Computed values

Within r²SCAN, HfTa2C in Amm2, orthorhombic is found to have a density of 14.46 g/cm³ and a nearest-neighbor distance averaged over all atoms of 2.186 Å.
Within GGA-PBEsol, MnAl2 in P4/mmm, tetragonal is found to have a heat of formation of -0.18 eV per atom.
WMnFeGa in P4_222, tetragonal was studied in r²SCAN, where its average volume per atom equals 12.5 Å^3/atom.
Within PBEsol+DMFT, Mn3Ni in P-4m2 is found to have a highest long-lived on-site d-electron moment in the paramagnetic (PM) phase of 0.831 μ_B, a max. instantaneous d moment of 2.202 μ_B and a quasi-particle mass in units of the bare band mass of 2.030.
Rb2PdH6 in Fm-3m, cubic (biaxial ε_∥ = +1%, (001) plane) was studied in HSE06 (remark: doubtful), where its harmonic average of the effective mass of holes over crystal directions equals 2.736 m_e.
Within r²SCAN, rock-salt ZnO in Fm-3m (+1.5% uniaxial strain along [001]) is found to have a strain energy of 0.916 meV atom⁻¹ and a stress along the uniaxial loading direction (positive for tension) of 1.990 GPa.
Within HSE12, MgAlB4 in P6/mmm is found to have a calculated energy band gap of 0.00 eV. Measurements on MgAlB4 (phase not stated) find a band gap of 0 eV (a metal, no gap).
Within GGA-PBEsol, Pb3SnSe2Te2 in R3m, rhombohedral is found to have a heat of formation of -0.43 eV per atom.
Within LDA, vanadium disulfide in P-6m2, hexagonal is found to have a net magnetic moment μ of 0.03 Bohr magnetons per atom.
C16H22O8 in P-1, triclinic (P = 3 GPa) was studied in r2SCAN+D3(BJ), where its largest O–ligand distance in the first coordination shell equals 1.453 Å and its relative volume change equals -13.23 %.
Ti4AlGaC2 in P-6m2, hexagonal was studied in GGA-PBEsol, where its DOS within ~0.2 eV of E_F equals 0.329 states/eV per atom.
NaLiMgZrSe4 in P2/m, monoclinic (ε_[100] = -0.5%, uniaxial) was studied in AK13 (remark: doubtful), where its average electron effective mass equals 0.67 m_e.